Ir_5 cluster on α-cristobalite SiO2(101) (2.4 OSiMe3/nm², 2.4 OH/nm²) by r²SCAN+rVV10 (remark: this method missed its lab check; reactions weren't searched for, so a lower one may exist) -> energy of a surface-bond-breaking form relative to the ground-state intact form -2.43 eV
5-atom Cu cluster on Cl-covered Si(100)-(2×1), each dimer atom bearing one Cl by r²SCAN+rVV10 (remark: this method missed its lab check; reactions weren't searched for, so a lower one may exist) -> energy of a surface-bond-breaking form relative to the ground-state intact form -1.66 eV
Rh_4 cluster on TiN(111) with NH at 100% of the next-layer N sites by r²SCAN+rVV10 (remark: an idealized termination; this method missed its lab check; reactions weren't searched for, so a lower one may exist) -> energy of a surface-bond-breaking form relative to the ground-state intact form -2.73 eV